DFT results

A sheet of WMoS4 was studied in GFN1-xTB (tight binding), where its mean in-plane stiffness (2D Young's modulus) equals 95.42 N/m. A 2D form of PbSe was studied in GGA-PBEsol, where its mean in-plane stiffness (2D Young's modulus) equals 53.22 N/m. Within MACE-MPA-0 (machine-learned potential), a 2D form of ordered InSe0.5S0.5 is found to have a mean in-plane stiffness (2D Young's modulus) of 51.49 N/m. A 2D form of SnSe2 was studied in RPBE, where its mean in-plane stiffness (2D Young's modulus) equals 54.42 N/m.